{"compound": "a Ge dangling bond (backed by two Ge and one O) near the interface of HfO2 on Ge(001)", "system": "0.4 Å into the Ge from interface 2, the lower (001) face of Ge against HfO2, total charge 0, reaction: Ge• + H2 → Ge-H + H", "method": "DFT-HSE06", "remark": "one path at one site in one model; the released atom ends up bonded, not free; not checked against measurements", "ΔETS vs. DB⁰ + H2(g) [eV]": 0.89, "ΔE(∞), reactants and products each at infinite separation [eV]": 1.50}
{"compound": "N-Si2 dangling bond near the polar GaN/Si3N4 interfaces", "system": "1.8 Å into the amorphous Si3N4 from interface 2, the N face, (000-1), of GaN against Si3N4, total charge 0, reaction: among the atoms of N• + H2, a step that breaks N-H and N-H and forms N-H", "method": "r²SCAN+rVV10", "remark": "one path at one site in one model; a more direct path may be much lower; more than one step, with one saddle converged; not checked against measurements", "ΔETS vs. DB⁰ + H2(g) [eV]": 0.00}
{"compound": "O3≡Si• dangling bond near the SiO2/Si0.75Ge0.25(110) interface, with the Si0.75Ge0.25 pseudomorphically strained to Si", "system": "4.3 Å into the amorphous SiO2 from interface 2, total charge 0, reaction: Si• + H2 → Si-H + H", "method": "r²SCAN+rVV10", "remark": "one path at one site in one model; the same calculation in HSE06 missed its lab check", "ΔETS vs. DB⁰ + H2(g) [eV]": 0.44, "ΔE(∞), reactants and products each at infinite separation [eV]": 0.40}
{"compound": "C DB backed by three Si atoms near the 4H-SiC(0001)/Al2O3 interface", "system": "1.0 Å into the 4H-SiC from interface 2, the C face, (000-1), of 4H-SiC against Al2O3, total charge 0, reaction: among the atoms of C• + H2, a step that breaks C-H and Al-H and forms C-H, Al-H and Al-H", "method": "LC-ωPBE", "remark": "one path at one site in one model; a more direct path may be much lower; the dangling bond's spin starts on another atom; an end point may not be fully relaxed; more than one step, with one saddle converged; the same calculation in HSE06 missed its lab check", "ΔETS vs. DB⁰ + H2(g) [eV]": 1.60}